[LDA] CaBi2SnO6 (R3): computed smallest direct gap = 3.030 eV
[HSE06+D3] C4H3N3 (Pc), +1.5% [001] uniaxial strain (remark: doubtful): hole mass (harmonic mean over directions) = 6.335 m_e
[mBJ] Ca3SiO5 (I4/mcm): hole mass (harmonic mean over directions) = 1.570 m_e
[PET-OMat-S (machine-learned potential)] Fe7Ni2 (P-3m1): bulk modulus = 159 GPa
[GGA-PBEsol] TaNb2CrN4 (R3m): density of states within about 0.2 eV of the Fermi level = 0.420 states/eV per atom, spin polarisation near the Fermi level = -43.45 %, largest spin moment on one atom = 0.671 μB
[r²SCAN+rVV10] Cu3NiTe4 (P-43m): density of states within about 0.2 eV of the Fermi level = 0.619 states/eV per atom
[GGA-PBEsol] CaCd2SSe2 (Imm2): lowest optical phonon at the zone centre (negative if imaginary) = 37.54 cm⁻¹, mean electronic relative permittivity = 5.853, long-wavelength refractive index (mean over directions) = 2.419
[LAK] ScTiRu6B (P4_2/mmc) (remark: doubtful: it includes the strain energy of another functional's geometry): formation energy = -0.31 eV/atom